Simulation summary

formula; space group; case; theory; remark; result
SiH2F adsorbed on Mo(321); -; -; rev-vdW-DF2; -; "net Bader charge on the adsorbate -0.68 e; work function change on adsorption (one adsorbate per 1.11 nm²) 0.30 eV; highest harmonic wavenumber of the adsorbate 1465 cm-1"
Si–O bond cleavage in the borosilicate glass cluster model SiF3–OB(OH)3⁻ by aqueous HF2⁻; -; microsolvated by 3 extra waters, 1 mol/L etchant, associative route; r2SCAN-D4/SMD//B3LYP-D4; "this method missed its lab check; continuum solvation is poor at so high a charge"; "Gibbs energy barrier at 25 °C (largest rise from the reactants or any minimum reached first) 27.4 kJ/mol; log10 of the Eyring rate per bond in s⁻¹ (25 °C, 1 mol/L of etchant) 8.0"
single-silanol-terminated (101) surface of α-cristobalite SiO2 with a hydroxyl density of 4.9 nm⁻²; -; etch step (*O)3Si(NH2) + HCl(g) → (*O)2SiCl(NH2) + *OH (HCl breaking the Si-O back bond), periodic slab with a lateral area of 1.63 nm²; HSE06-D3(BJ)//r2SCAN+rVV10 with a ωB97M-V cluster correction; r2SCAN+rVV10 missed its lab check on barriers; "activation barrier (from the adsorbed state) 1.52 eV; transition-state energy (relative to the separated reactants) 1.13 eV; reverse barrier 0.08 eV; overall barrier (largest rise from any state to a later one) 1.52 eV"
sulfur on Sc sites in the Al3Sc(111) / Ti-terminated TiN(111) coincidence interface; -; interfacial solute density of one atom per 0.87 nm², 1:4 surface cells in coincidence at 0°, TiN side strained by -3.4% and -3.4%; RPBE; "not checked against measurements; an idealized interface, with no sites tried inside the TiN"; segregation energy from a substitutional site in bulk Al3Sc (negative if bound) (most stable site) -2.03 eV
HCl adsorbed on 4H-SiC(0001) with monolayer OH termination of the top Si atoms; -; molecular adsorption, coverage 1.02 nm⁻²; ωB97M-V//r2SCAN+rVV10; "not checked against measurements; an idealized termination"; adsorption energy (negative if bound) -0.29 eV
the aqueous reaction HF + Zr(OH)3(NHZr(OH)3) → Zr(OH)3(NH2) + ZrF(OH)3; -; undissociated molecules at 1 mol/L in pure water, no explicit solvent; ωB97M-V/C-PCM//B3LYP-D4; checked against only a few measurements; Gibbs energy of reaction at 25 °C -132.8 kJ/mol
In2O3 in the amorphous state; -; "O atom (bonded to 3 In; 1.71 Å from the defect) at interstitial H (charge +1; as a hydroxyl; nearest metals In at 2.4 Å, In at 2.4 Å, In at 2.8 Å, In at 2.9 Å and In at 3.3 Å)"; r2SCAN; "such values missed their lab check; a learned potential made the glass"; "quadrupole coupling C_Q of ¹⁷O 3.94 MHz; field-gradient asymmetry η 0.36"
interstitial H near the interface of pseudomorphic Si on Si0.75Ge0.25(001); -; Si0.75Ge0.25, 8.2 Å from interface 1, bonding to Si: 2 at charge +1, 1 at charge -1; TASK; "one site in one model; a metastable level in HSE06; the same calculation in HSE06 missed its lab check"; "transition level above valence band of Si0.75Ge0.25 (+1/0) 0.59 eV; transition level above valence band of Si0.75Ge0.25 (0/-1) 0.23 eV"
amorphous indium zinc oxide with an atomic In:Zn ratio of 2:1; -; "Zn atom (neighbours O at 1.86, 1.99, 2.00 and 2.03 Å; H at 1.80 Å; nearest metal Zn at 3.00 Å; 1.8 Å from the defect) at an O vacancy holding two H (charge +1; as two H on metals; the missing O was bonded to 3 In and 1 Zn; nearest metals In at 2.2 Å, In at 2.2 Å, In at 2.5 Å, Zn at 2.6 Å and In at 3.3 Å)"; r2SCAN; "a learned potential made the glass; the structure isn't a minimum in HSE06; the isotropic part lacks core polarization; this form is never the stable one in HSE06"; "isotropic ⁶⁷Zn hyperfine coupling -63.5 MHz; principal ⁶⁷Zn hyperfine value (smallest in size) -51.4 MHz; principal ⁶⁷Zn hyperfine value (middle in size) -54.9 MHz; principal ⁶⁷Zn hyperfine value (largest in size) -84.1 MHz"
bare Ru(0001) slab; -; "surface Ru atom (bonded to 9 Ru, and to N and Ti of the adsorbate; 0.2 Å above the adsorbate-free surface's top heavy atom) beside intact adsorbed Ti(NMe2)4, at a coverage of 0.99/nm²"; r2SCAN on r2SCAN+rVV10 geometries; -; "Bader charge of Ru (ground state) -0.01 e; Bader charge of Ru (with the core hole, counting its charge) -0.27 e"
gaseous HfF2(NMe2)⁻; -; anion of: (dimethylamido)difluorohafnium; ωB97M-V//ωB97X-D3(BJ); -; ground-state spin multiplicity 1
monoclinic (P21/c) Hf0.5Zr0.5O2 with Al on 12.5% of the cation sites and compensating vacancies on 3.12% of the O sites; -; clamped to the polar phase's (001) plane at +2% biaxial strain, in its own lowest orientation, one quasi-random Hf14Zr14Al4O62 cell; HSE06 on r2SCAN+rVV10 geometries; not checked against measurements; calculated band gap (counting any defect levels) 5.38 eV
Pca2₁ HfO2 with 6.25% Sc on cation sites, compensated by vacancies on 1.56% of O sites; -; (001)-oriented film at -3% biaxial strain, single Hf30Sc2O63 special quasirandom structure; r2SCAN; not checked against measurements; "mean static permittivity (at fixed strain) 19.5; static permittivity normal to the film (at fixed strain) 21.4; mean optical permittivity 4.70; static permittivity along the long axis a (at fixed strain) 17.2; static permittivity along b (at fixed strain) 19.8; static permittivity along the polar axis c (at fixed strain) 21.4"
a-HfO2 slab with 6.7 surface OH per nm²; -; reaction OH* + pyrrole → NC4H4* + H2O, lateral cell area: 1.19 nm²; optB88-vdW//r2SCAN+rVV10; "not checked against measurements; one patch of a glass that a learned potential made"; "reaction energy (from the separated reactants to the adsorbed products) -0.37 eV; reaction energy (from the separated reactants to the separated products) 0.67 eV; reaction energy (from the separated reactants to the separated products, with the surface annealed) 0.19 eV; desorption energy of the gaseous product 1.04 eV"
clean Si(001)-(2×1) with rebonded SB steps; -; "reaction SiCl2(g) → SiCl2* (addition to dangling bonds; the Si atom bridges the two sites) at the two atoms of the upper terrace's last dimer (bare Si and bare Si), 4.73 nm² slab cell"; r2SCAN+rVV10; the steps were kept buckled, though a level form with spins is lower in some methods; zero-point correction to the reaction energy (from the separated reactants to the product) 0.07 eV
Al2ILa2; P63/mmc; after r2SCAN structural relaxation; HSE06; without dispersion, so weakly bound layers or chains may lie too far apart; "ballistic conductance per area (across the (0001) plane) 0.0919 ×10¹⁵ S/m²; ballistic conductance per area (across the (10-10) plane) 0.294 ×10¹⁵ S/m²; ballistic conductance per area (across the (11-20) plane) 0.300 ×10¹⁵ S/m²; ballistic conductance per area (across the (10-11) plane) 0.289 ×10¹⁵ S/m²"
N loss from TaNCl4* to give TaCl4* and N* on N-terminated ε-TaN(10-11); -; -; harmonic transition-state theory on rev-vdW-DF2; "this method missed its lab check on barriers; the barrier may be far too high, as the path may not begin at the reactant's lowest pose; only an estimate, as no saddle converged"; "log10 of the forward rate constant in s⁻¹ (200 °C) 6.4; log10 of the forward rate constant in s⁻¹ (300 °C) 7.3; log10 of the forward rate constant in s⁻¹ (400 °C) 7.9; log10 of the backward rate constant in s⁻¹ (300 °C, per site at unit coverages) -0.5"
gaseous Sn(CH2Ph)Cl3; -; -; PBE0-D3(BJ); -; "dipole moment 3.64 D; HOMO energy -7.29 eV; calculated HOMO-LUMO gap 5.11 eV; zero-point energy 321.2 kJ/mol; standard entropy at 298 K 481 J/(mol K); harmonic wavenumber of the strongest infrared band 381 cm-1"
gaseous SnH3(OiPr); -; name: trihydrido(isopropoxo)tin; ωB97M-V//ωB97X-D3(BJ); not checked against measurements; "vertical ionization energy 9.51 eV; adiabatic ionization energy 8.87 eV; adiabatic electron affinity 0.01 eV; anion vertical detachment energy 1.65 eV"
amorphous In-Ga-Zn-O (In:Ga:Zn = 1:1:2); -; defect-free; LAK on r2SCAN geometries; "such values missed their lab check; a learned potential made the glass"; "mean size of the quadrupole coupling C_Q of ¹⁷O (mean over 6 quenched samples) 3.28 MHz; mean size of the quadrupole coupling C_Q of ¹⁷O (lowest of 6 quenched samples) 3.09 MHz; mean size of the quadrupole coupling C_Q of ¹⁷O (highest of 6 quenched samples) 3.42 MHz; scatter (1σ) of the mean size of the quadrupole coupling C_Q of ¹⁷O (over 6 quenched samples) 0.11 MHz; mean size of the quadrupole coupling C_Q of ⁶⁷Zn (mean over 6 quenched samples) 22.5 MHz; mean size of the quadrupole coupling C_Q of ⁶⁷Zn (lowest of 6 quenched samples) 20.5 MHz"
AlSc2Si2; P4/mbm; after r2SCAN structural relaxation; HSE06 + Boltzmann transport with a constant relaxation time; the same calculation in r2SCAN missed its lab check on Hall coefficients for a constant mean free path; "ordinary weak-field Hall coefficient at 295 K (negative if electron-like) (field along a) 4.87 ×10⁻¹⁰ m³/C; ordinary weak-field Hall coefficient at 295 K (negative if electron-like) (field along c) -6.25 ×10⁻¹⁰ m³/C; ordinary weak-field Hall coefficient at 295 K (negative if electron-like) (averaged over directions) 1.16 ×10⁻¹⁰ m³/C"
InGaZnO4 in the amorphous state; -; Ga atom (bonded to 6 O at 1.92 to 2.23 Å), quenched structure 6, no defects; HSE06 on r2SCAN geometries; "such values missed their lab check; a learned potential made the glass"; quadrupole coupling C_Q of ⁷¹Ga 12.1 MHz
bare Mo(110) vs. a-SiO2 (4.1 OH/nm²); -; "initial uptake of bis(ethylbenzene)molybdenum after the inhibitor acetylacetone (enol) (100 Pa; a full layer wherever it stays), precursor partial pressure 10 Pa"; transition-state theory on optB88-vdW//r2SCAN+rVV10 (no better than guessing on published processes); "r2SCAN+rVV10 missed its lab check on sticking probabilities; first steps on ideal surfaces, not a film's selectivity; one patch of a glass that a learned potential made; the limits are for a further step that takes 1 s or no time; the slab has a lower form; this approach missed its lab check on selectivity; uptake on Mo(110) is rough; uptake on SiO2 is rough"; "lower limit of log10 of the uptake rate on Mo(110) over that on SiO2 (150 °C) -19.0; lower limit of log10 of the uptake rate on Mo(110) over that on SiO2 (250 °C) -13.8; lower limit of log10 of the uptake rate on Mo(110) over that on SiO2 (350 °C) -11.1; upper limit of log10 of the uptake rate on Mo(110) over that on SiO2 (150 °C) -15.8; upper limit of log10 of the uptake rate on Mo(110) over that on SiO2 (250 °C) -9.5; upper limit of log10 of the uptake rate on Mo(110) over that on SiO2 (350 °C) -5.3"
amorphous indium zinc oxide with an atomic In:Zn ratio of 5:1; -; "In atom (bonded to 6 O; 3.03 Å from the defect) at interstitial H (charge -1; as H on metal; nearest metals In at 1.9 Å, In at 1.9 Å, In at 2.1 Å, In at 3.0 Å and In at 3.2 Å)"; r2SCAN; "not checked against measurements; a learned potential made the glass; usually not the lowest form at this charge; without the cell's charged background, about 0.2 eV higher per unit of positive charge; with the core hole its sign may differ"; "initial-state In 1s binding-energy shift (relative to its element's mean in the defect-free film) -0.12 eV; initial-state In 1s binding-energy shift (relative to the same atom without the defect) 0.01 eV"
F substituting for N in free-standing single-layer h-BN; -; -; r2SCAN+rVV10; "the conduction band edge is a weakly bound state; such values missed their lab check"; "transition level below conduction band (+2/+1) 5.81 eV; transition level below conduction band (+1/0) 5.57 eV; transition level below conduction band (0/-1) 0.37 eV"
MoO2(ads) → MoO(ads) + O(ads) on Si-terminated tetragonal MoSi2(112); -; -; harmonic transition-state theory on rev-vdW-DF2; "this method missed its lab check on barriers; a much lower path may exist"; "log10 of the forward rate constant in s⁻¹ (200 °C) 0.2; log10 of the forward rate constant in s⁻¹ (300 °C) 2.4; log10 of the forward rate constant in s⁻¹ (400 °C) 3.9; log10 of the backward rate constant in s⁻¹ (300 °C, per site at unit coverages) 5.2"
wurtzite GaN; -; strontium substituting for gallium (SrGa), spin-polarized, total moment 1 μB at charge state 0 and 0 μB at charge state -1; HSE06; "the carrier changes its orbital on the way; such barriers missed their lab check, and real ones can be far lower"; "classical capture barrier from the configuration-coordinate curves (electron capture at charge 0) 1.21 eV; Marcus capture barrier (electron capture at charge 0) 1.43 eV; Marcus capture barrier (hole capture at charge -1) 0.01 eV"
isolated MgO(210) slab of 19 cation planes built from the B1 (Fm-3m) phase; -; bare surfaces; r2SCAN+rVV10; not checked against measurements; "mean bond length of O bound to 4 cations (at the surface) 2.06 Å; mean Bader charge of O bound to 4 cations (at the surface) -1.66 e; mean bond length of O bound to 5 cations (at the surface) 2.04 Å; mean Bader charge of O bound to 5 cations (at the surface) -1.66 e"
zinc-blende GeSi; F-43m; interstitial Cu, ordered model, charge +1, no free-carrier scattering, 1e20 defects/cm³; r2SCAN + T-matrix and Boltzmann transport; "this method missed its lab check on dopants that give free carriers; the real, disordered material conducts heat much less well; rough, as an atom is too loosely held to be harmonic"; "mean phonon-defect scattering rate from the force-constant change alone (0.5 THz) 0.0042 ns⁻¹; mean phonon-defect scattering rate from the force-constant change alone (1 THz) 0.077 ns⁻¹; mean phonon-defect scattering rate from the force-constant change alone (1.5 THz) 0.57 ns⁻¹; mean phonon-defect scattering rate from the force-constant change alone (2 THz) 5.2 ns⁻¹; mean phonon-defect scattering rate from the force-constant change alone (3 THz) 34 ns⁻¹; mean phonon-defect scattering rate from the force-constant change alone (4 THz) 11 ns⁻¹"
gaseous C3H8; -; name: propane; binary-encounter-Bethe (BEB) theory on Hartree-Fock orbitals with an ωB97M-V threshold; "not checked against measurements; its ionization threshold is unsure"; "total electron-impact ionization cross section at 12 eV 0.0250 Å²; total electron-impact ionization cross section at 15 eV 0.649 Å²; total electron-impact ionization cross section at 20 eV 2.56 Å²; total electron-impact ionization cross section at 30 eV 5.48 Å²; total electron-impact ionization cross section at 50 eV 7.97 Å²; total electron-impact ionization cross section at 70 eV 8.51 Å²"
Al3Sc; Pm-3m; niobium substituting for aluminum (NbAl), chemical potentials bounded by the elemental phases or spontaneous vacancy formation, competing compounds not considered; PBEsol on r2SCAN geometries; not checked against measurements; "solution energy (Al-rich, Nb from bulk Nb) 1.05 eV; solution energy (Sc-rich, Nb from bulk Nb) 0.42 eV"
the gas-phase reaction Sn(NEt2)4 + NH3 → Sn(NH2)(NEt2)3 + HNEt2; -; -; PBE0-D3(BJ); not checked against measurements; "reaction enthalpy at 298 K -4.9 kJ/mol; reaction entropy at 298 K and 1 bar 54 J/(mol K)"